Simulation summary

CuInS₂(010) surface (space group #33), slab thickness = 3.9 Å
functional: r²SCAN
surface energy γ: 0.46 J/m2

CsAgTeS3 (space group P21/c), (001) surface, 8.2 Å film
functional: MACE-MPA-0 (machine-learned potential)
surface energy γ: 0.20 J/m2

FeCo₃Pd₃(100) surface (space group #44), slab thickness = 5.3 Å
functional: GGA-PBEsol
surface energy γ: 2.28 J/m2

MgCu₂In(110) surface (space group #225), slab thickness = 4.4 Å
functional: GGA-PBEsol
surface energy γ: 0.94 J/m2

BeZn3Te4 (space group I-42m), (100) surface, 11.9 Å film
functional: r²SCAN+D3(BJ)
surface energy γ: 1.06 J/m2

Pt4NiAg (space group P4/mmm), (110) surface, 3.9 Å film
functional: MACE-MPA-0 (machine-learned potential)
surface energy γ: 1.74 J/m2

BaFeP(100) surface (space group #129), slab thickness = 13.3 Å
functional: HSE
remark: doubtful: it includes the strain energy of another functional's geometry
surface energy γ: 1.04 J/m2

Nb4W5 (space group I4/mmm), (100) surface, 4.8 Å film
functional: HISS
remark: doubtful: it includes the strain energy of another functional's geometry
surface energy γ: 4.24 J/m2

CaMgGa₂Al(100) surface (space group #119), slab thickness = 8.5 Å
functional: MS0
remark: doubtful: it includes the strain energy of another functional's geometry
surface energy γ: 1.00 J/m2

PdAgSn2 (space group P-3m1), (11-20) surface, 10.4 Å film
functional: MACE-MPA-0 (machine-learned potential)
surface energy γ: 0.68 J/m2

TiAu₄(101) surface (space group #87), slab thickness = 10.1 Å
functional: EAM (force field)
surface energy γ: 1.18 J/m2

Ru3PtGa4 (space group R-3m), (10-10) surface, 6.1 Å film
functional: GGA-PBEsol
surface energy γ: 2.22 J/m2

WRh₂(010) surface (space group #62), slab thickness = 8.7 Å
functional: SOGGA
remark: doubtful: it includes the strain energy of another functional's geometry
surface energy γ: 3.11 J/m2

Y6AsN2S2 (space group C2/m), (110) surface, 10.6 Å film
functional: DFT-LDA
remark: doubtful: it includes the strain energy of another functional's geometry
surface energy γ: 1.28 J/m2

CoNi₂Sn₄(001) surface (space group #12), slab thickness = 15.0 Å
functional: r²SCAN
surface energy γ: 0.91 J/m2

Sc₄NiCu₃(110) surface (space group #123), slab thickness = 4.5 Å
functional: r²SCAN
surface energy γ: 1.33 J/m2

IrAsTe (space group Pca21), (010) surface, 12.3 Å film
functional: r²SCAN
surface energy γ: 0.91 J/m2

SrCu₂As₂(100) surface (space group #129), slab thickness = 6.4 Å
functional: SevenNet-l3i5 (machine-learned potential)
surface energy γ: 0.56 J/m2

MgCd₂S₃(101̄0) surface (space group #164), slab thickness = 13.1 Å
functional: GGA-PBEsol
surface energy γ: 0.99 J/m2

RbKNaSb(110) surface (space group #216), slab thickness = 5.8 Å
functional: HISS
remark: doubtful: it includes the strain energy of another functional's geometry
surface energy γ: 0.17 J/m2

Mo₃Al₂C(001) surface (space group #213), slab thickness = 6.8 Å
functional: r²SCAN
surface energy γ: 2.51 J/m2

CrGe (space group P6/mmm), (10-10) surface, 18.6 Å film
functional: HSE
remark: doubtful: it includes the strain energy of another functional's geometry
surface energy γ: 1.86 J/m2

NaAsS2 (space group C2/c), (001) surface, 11.0 Å film
functional: GGA-PBEsol
surface energy γ: 0.19 J/m2

Cs₂CrF₆(110) surface (space group #225), slab thickness = 9.4 Å
functional: GGA-PBEsol
surface energy γ: 0.14 J/m2

YFeSi(100) surface (space group #129), slab thickness = 10.0 Å
functional: AM05
remark: doubtful: it includes the strain energy of another functional's geometry
surface energy γ: 2.00 J/m2

M'-YbTaO₄(010) surface, slab thickness = 10.7 Å
functional: GGA-PBEsol
surface energy γ: 0.76 J/m2

Ti₃W₄(010) surface (space group #42), slab thickness = 11.3 Å
functional: r²SCAN
surface energy γ: 2.75 J/m2

ZrNbRuC(112̄0) surface (space group #187), slab thickness = 4.7 Å
functional: HSE12s
remark: doubtful: it includes the strain energy of another functional's geometry
surface energy γ: 2.43 J/m2

LaRuAsO (space group P4/nmm), (100) surface, 6.1 Å film
functional: GGA-PBEsol
surface energy γ: 1.54 J/m2

imiterite (Ag₂HgS₂), (100) surface, slab thickness = 11.6 Å
functional: r²SCAN+D3(BJ)-ATM
surface energy γ: 0.63 J/m2

Au5Cu4 (space group I4/mmm), (001) surface, 7.3 Å film
functional: r²SCAN+SOC
remark: doubtful: it includes the strain energy of another functional's geometry
surface energy γ: 1.32 J/m2

SrMg2CrN4 (space group Pmn21), (010) surface, 11.2 Å film
functional: HISS
remark: doubtful: it includes the strain energy of another functional's geometry
surface energy γ: 1.11 J/m2